Computed values

HSE run on diamond cubic Si [Fd-3m], Mg_Si, charge -1, spin 1/2, about C3v symmetry, nucleus: Mg with 4 Si at 2.49 to 2.66 Å, part of the defect, 2.66 Å from the atom with the most spin (remark: the isotropic part lacks core polarization) finished: smallest-magnitude principal value of the ²⁵Mg hyperfine tensor = -2.74 MHz, ²⁵Mg HFC principal component Aii (middle in magnitude) = 6.64 MHz, magnesium-25 hyperfine interaction along the principal axis of strongest coupling = 6.64 MHz
HSE run on alpha-GaN, Mg_Ga–V_Ga pair, charge -1, spin 3/2, about C1 symmetry, nucleus: Mg with 4 N at 2.01 to 2.06 Å, part of the defect, 2.01 Å from the atom with the most spin (remark: the isotropic part lacks core polarization) finished: smallest-magnitude principal value of the ²⁵Mg hyperfine tensor = 0.93 MHz, ²⁵Mg HFC principal component Aii (middle in magnitude) = 1.31 MHz, magnesium-25 hyperfine interaction along the principal axis of strongest coupling = 1.42 MHz
HSE run on β-Ga2O3 [C2/m], Mg_Ga–V_O pair, charge 0, spin 1/2, on the O site with 3 Ga at a mean 1.91 Å and the Ga site with 6 O at a mean 2.00 Å, about C1 symmetry, nucleus: Mg with 5 O at 1.96 to 2.11 Å, part of the defect, 3.45 Å from the atom with the most spin (remark: this charge is never the stable one; the isotropic part lacks core polarization) finished: smallest-magnitude principal value of the ²⁵Mg hyperfine tensor = -2.41 MHz, ²⁵Mg HFC principal component Aii (middle in magnitude) = -2.43 MHz, magnesium-25 hyperfine interaction along the principal axis of strongest coupling = -3.95 MHz
HSE run on rock-salt MgO, H_i–H_i pair, charge +1, spin 1/2, about D2h symmetry, nucleus: Mg with 6 O at 2.06 to 2.14 Å and 1 H at 2.31 Å, 2.14 Å from the atom with the most spin, mean of 4 alike (remark: this charge is never the stable one; the isotropic part lacks core polarization) finished: smallest-magnitude principal value of the ²⁵Mg hyperfine tensor = 0.68 MHz, ²⁵Mg HFC principal component Aii (middle in magnitude) = 1.08 MHz, magnesium-25 hyperfine interaction along the principal axis of strongest coupling = 1.18 MHz
HSE run on α-quartz SiO2 [P3_221], As_Si–Mg_Si pair, charge 0, spin 1/2, about C1 symmetry, nucleus: Mg with 4 O at 1.81 to 1.92 Å, part of the defect, 1.9 Å from the atom with the most spin (remark: HSE06, which gave the structure, may spread the hole too far; the isotropic part lacks core polarization) finished: smallest-magnitude principal value of the ²⁵Mg hyperfine tensor = 4.29 MHz, ²⁵Mg HFC principal component Aii (middle in magnitude) = 4.57 MHz, magnesium-25 hyperfine interaction along the principal axis of strongest coupling = 4.91 MHz
HSE run on wurtzite AlN [P63mc], Mg on Al's site, charge 0, spin 1/2, about C3v symmetry, nucleus: Mg with 4 N at 1.99 to 2.25 Å, part of the defect, 2.25 Å from the atom with the most spin (remark: the isotropic part lacks core polarization) finished: smallest-magnitude principal value of the ²⁵Mg hyperfine tensor = 5.66 MHz, ²⁵Mg HFC principal component Aii (middle in magnitude) = 10.9 MHz, magnesium-25 hyperfine interaction along the principal axis of strongest coupling = 10.9 MHz